r²SCAN run on MgZnSi₂As₄ (I4̄, No. 82) (remark: doubtful: it includes the strain energy of another functional's geometry) finished: formation energy referenced to the I4̄2d phases of ZnSiAs₂ and MgSiAs₂ = 14.24 meV per atom